Simulation summary

hexagonal InAlO3 (space group P6_3/mmc), neutral In-on-Al antisite (InAl), supercell size: 30 atoms by DFT (PBEsol) -> mean radial displacement of the defect's first coordination shell (positive outward) 0.184 Å, maximum atomic displacement in the host lattice 0.204 Å
monoclinic Ga2Al3P5 (space group Cm), neutral P vacancy defect (VP) (site 1 of 5), supercell size: 30 atoms by DFT (r2SCAN) -> mean radial displacement of the defect's first coordination shell (positive outward) -0.185 Å, maximum atomic displacement in the host lattice 0.210 Å
ScSbSeTe2 (space group R3m), neutral Se vacancy, 35-atom cell by PBE+D3(BJ) -> mean radial displacement of the defect's first coordination shell (positive outward) 0.138 Å, maximum atomic displacement in the host lattice 0.139 Å
trigonal SnSi3C2Ge2 (space group P3m1), neutral Ge vacancy defect (VGe) (site 1 of 2), supercell size: 32 atoms by DFT (PBEsol) -> mean radial displacement of the defect's first coordination shell (positive outward) -0.508 Å, maximum atomic displacement in the host lattice 0.593 Å